## a free-standing (001) film of 6 cation layers cut from monoclinic (P21/c) HfO2, 2×1 cell, bare, doped with 1 La for Hf and 1 F for O per 53 Å² cell, dopants in the second cation layer
LDA on r2SCAN+rVV10 geometries results
remark: the same calculation in r2SCAN+rVV10 missed its lab check; includes a lasting rearrangement of the host
ΔE<sub>seg</sub> referenced to the film's central layers (negative if exothermic): -0.533 eV per La